DFT results

W substitutional for Al at the θ-CuAl2 (211) twin boundary, one solute atom per 0.74 nm² by RPBE (remark: not checked against measurements) → solute-induced change in the work of separation per solute atom in the Rice-Wang model, solute staying where cleavage leaves it (negative = embrittling) 1.54 eV
interfacial Sn at coincident Ru(0001)/TaN(0001) (WC type, N-terminated), one solute atom per 1.01 nm², matched at 16:13 surface cells, rotated by 13.9°, TaN strained by 2.2% and 2.2% by DFT (PBEsol) (remark: the same calculation in r2SCAN missed its lab check; an idealized interface, with no sites tried inside the TaN; the fracture surfaces are metastable) → solute-induced change in the work of separation per solute atom in the Rice-Wang model, solute on the Ru side after fracture (negative = embrittling) -2.06 eV
substitutional W_Ni at the coincidence boundary between NiAl (110) and N-terminated wz-AlN (000-1), one solute atom per 0.93 nm², matched at 8:11 surface cells, rotated by 12.4°, AlN strained by 3.7% and -2.7% by RPBE (remark: the same calculation in r2SCAN missed its lab check; an idealized interface, with no sites tried inside the AlN; the conductor would break within itself first) → ΔW_sep per solute atom (Rice-Wang), solute on the NiAl fracture surface, negative for embrittlement -0.34 eV
manganese substituting for silicon at the Σ5 (310)[001] symmetric tilt grain boundary in fluorite CoSi2, one solute atom per 0.89 nm² by DFT (PBEsol) (remark: not checked against measurements; the fracture surfaces are metastable) → solute-induced change in the work of separation per solute atom in the Rice-Wang model, solute staying where cleavage leaves it (negative = embrittling) -0.04 eV
interstitial O at the Σ5 (310)[001] symmetric tilt grain boundary in rock-salt TiN, one solute atom per 0.57 nm² by RPBE (remark: not checked against measurements) → Rice-Wang strengthening energy per solute atom (positive = strengthening, negative = embrittling), solute in its most stable site on either fracture surface -1.71 eV
Cu on the Ru site at the coincidence interface between RuAl(110) and Ta-terminated TaN(0001) in the WC structure, one solute atom per 1.51 nm², matched at 6:10 surface cells, rotated by 24.7°, TaN strained by 1.6% and -0.5% by DFT (PBEsol) (remark: the same calculation in r2SCAN missed its lab check; an idealized interface, with no sites tried inside the TaN; the conductor would break within itself first) → ΔW_sep per solute atom (Rice-Wang), solute on the RuAl fracture surface, negative for embrittlement -0.67 eV
Sb at the Σ13 (510)[001] symmetric tilt grain boundary in bcc Mo, one solute atom per 0.76 nm² by DFT (PBEsol) (remark: only its sign in r2SCAN was checked against measurements) → Rice-Wang strengthening energy per solute atom (positive = strengthening, negative = embrittling), solute in its most stable site on either fracture surface -2.22 eV
interstitial B at the coincidence interface of NiAl(110) with Ru(0001), one solute atom per 0.93 nm², matched at 8:15 surface cells, rotated by 30°, Ru strained by -0.2% and -2.2% by r2SCAN meta-GGA (remark: this method missed its lab check; an idealized interface, with no sites tried inside the Ru; the conductor would break within itself first) → solute-induced change in the work of separation per solute atom in the Rice-Wang model, solute on the Ru side after fracture (negative = embrittling) 0.14 eV, solute-induced change in work of separation, with the solute on the Ru side after fracture 0.02 J m-2